First-principles data

With r²SCAN, we obtain for Cr₆NiRh₅ (space group Immm) a volume per atom of 13.3 A^3/atom.
With r²SCAN, we obtain for Ir2AuGa2 (space group P4/mbm) a volume per atom of 15.3 A^3/atom.
Calculations on Hg₂Sb₃I (space group C2/c) with r2SCAN+rVV10 yield a volume per atom of 32.5 A^3/atom.
Calculations on Cs₂RbTaTe₄ (space group I4̄2m) with r2SCAN+rVV10 yield a volume per atom of 45.0 A^3/atom.
Calculations on V₂RuN (space group R3m) with r²SCAN yield a volume per atom of 11.1 A^3/atom.
Calculations on ScNbPd₁₄ (space group P4/mmm) with r²SCAN yield a volume per atom of 15.2 A^3/atom.
Calculations on Dy₃Co₆Sn₅ (space group Immm) with r²SCAN yield a volume per atom of 18.5 A^3/atom.
Calculations on Rh₂Pt₉Cu (space group P4/mmm) with r²SCAN yield a volume per atom of 14.8 A^3/atom.
With r²SCAN, we obtain for TiCuZn₂ (space group P4/mmm) a volume per atom of 13.9 A^3/atom.
Calculations on Ca₂Au₆Ge (space group Fm3̄m) with r²SCAN yield a volume per atom of 21.1 A^3/atom.
With r²SCAN, we obtain for ordered TiTa₁.₅Nb₀.₅ (space group P2₁/m) a volume per atom of 17.8 A^3/atom.
With r²SCAN, we obtain for MgZn₂Rh₃O₈ (space group R3̄m) a volume per atom of 10.8 A^3/atom.